Calculated properties

Formula & Case & Functional & Remark & Result \\
\hline
alpha-Al$_2$O$_3$ & C-H pair (C$_{\mathrm{O}}$–H$_{\mathrm{i}}$), q = -1, point group C1 & RPBE at r2SCAN's lattice & - & C-H bond distance at the defect site 1.087 angstrom \\
hydroxylated α-cristobalite SiO$_2$(101) (single silanols, 4.9 OH/nm²) & C atom (in C9H17N2Zr; bonded to H, 2 C and Zr; one of 5 alike) of the adsorbed product of the step O-H* + ZrCp(NMe2)3 → O-Zr(C5H5)(NMe2)2* + HNMe2, adsorbate coverage of 0.61 per nm² & r2SCAN+rVV10 & the product may have lower forms & d(C–H) 1.08 angstrom; shortest C–C bond 1.41 angstrom; longest C-C bond distance 1.42 angstrom; d(C–Zr) 2.53 angstrom; Δz above the uppermost heavy atom of the adsorbate-free surface 2.8 angstrom \\
amorphous HfO$_2$ surface with F at an areal density of 6.7 atoms/nm² & C atom (bonded to H, N and C; one of 2 alike) of intact adsorbed pyridine, adsorbate coverage of 0.84 per nm² & r2SCAN+rVV10 & one small patch, and a learned potential made the glass; the surface is metastable, as it has a lower form & d(C–H) 1.08 angstrom; d(C–N) 1.34 angstrom; C–C bond length 1.39 angstrom; Δz above the uppermost heavy atom of the adsorbate-free surface -1.2 angstrom \\
clean Mo(110) surface & C atom (in C5H5; bonded to H and 2 C, and to 2 Mo of the surface; one of 4 alike) of the adsorbed product of the step RuCp2 → Ru(C5H5)* + C5H5*, adsorbate coverage of 0.89 per nm² & r2SCAN+rVV10 & the product may have lower forms & d(C–H) 1.08 angstrom; shortest C–C bond 1.47 angstrom; longest C-C bond distance 1.49 angstrom; shortest C–Mo bond length to the surface 2.35 angstrom; longest C–Mo bond length to the surface 2.51 angstrom; Δz above the uppermost heavy atom of the adsorbate-free surface 2.0 angstrom \\
clean Ru(0001) surface & C atom (in CH3Al; bonded to 3 H and Al) of reacted AlMe3 (split into CH3Al (on Ru) and 2 × CH3 (on Ru)), adsorbate coverage of 0.99 per nm² & r2SCAN+rVV10 & other products may be lower & d(C–H) 1.09 angstrom; d(C–Al) 1.95 angstrom; Δz above the uppermost heavy atom of the adsorbate-free surface 3.9 angstrom \\
Cl-covered Si(100)-p(2×1) with all dimers doubly occupied (one Cl per dimer Si) & C atom (in C4H8O; bonded to H, O and C, and to Si of the surface) of reacted butanal (inserted into a surface Si-Si bond), adsorbate coverage of 0.85 per nm² & r2SCAN+rVV10 & other products may be lower & d(C–H) 1.10 angstrom; d(C–O) 1.44 angstrom; C–C bond length 1.51 angstrom; interatomic distance of the C-Si bond (adsorbate to substrate) 1.89 angstrom; Δz above the uppermost heavy atom of the adsorbate-free surface -0.5 angstrom \\